Simulation summary

With LDA+U, we obtain for Hf1 O6 Sr2 Ti1 [I4/m] an average electron effective mass of 0.72 mₑ.

Calculations on a neutral Si vacancy (next to 4 Mo, 5 Si and 1 Ta) in TaWMo2Si8 [Pmmm] (24-atom cell) with GGA-PBEsol yield a DOS within ~0.4 eV of E_F of 0.347 states/eV per atom.